Simulation summary

amorphous Ga-Zn oxide (Ga:Zn = 5:1), Ga atom (bonded to 4 O; 3.27 Å from the defect) at interstitial H (charge -1; as H on metal; nearest metals Zn at 1.7 Å, Ga at 1.7 Å, Ga at 2.6 Å, Ga at 2.6 Å and Ga at 3.3 Å) | DFT (r2SCAN) (remark: such values missed their lab check; a learned potential made the glass; usually not the lowest form at this charge; the sign means little, as η is near 1) | ⁷¹Ga quadrupole coupling constant (C_Q) -12.2 MHz | EFG asymmetry parameter η 0.99